At the r2SCAN+rVV10 level, Y2SeI2 (R-3m) shows a states at Fermi level with spin-orbit coupling of 0.32 per eV per atom.
According to DFT (r2SCAN), ScRuSn (I4/mmm) has a states at Fermi level with spin-orbit coupling of 0.27 per eV per atom.
At the DFT (r2SCAN) level, IrGa4Al (I4/mcm) shows a states at Fermi level with spin-orbit coupling of 0.39 per eV per atom.
According to DFT (r2SCAN), Y8Rh3Pt2 (Cmmm) has a states at Fermi level with spin-orbit coupling of 0.73 per eV per atom and a cohesive energy with spin-orbit coupling of 5.36 eV/atom.
At the DFT (r2SCAN) level, Pb2InNpO8 (Cmmm) shows a states at Fermi level with spin-orbit coupling of 0.14 per eV per atom.
At the DFT (r2SCAN) level, LiSn2SeS3 (R-3m) shows a states at Fermi level with spin-orbit coupling of 0.35 per eV per atom.
At the DFT (r2SCAN) level, HgCr2Se4 (Fd-3m) shows a states at Fermi level with spin-orbit coupling of 0.00 per eV per atom.
At the DFT (r2SCAN) level, La2YAu2 (P4/mbm) shows a states at Fermi level with spin-orbit coupling of 0.98 per eV per atom.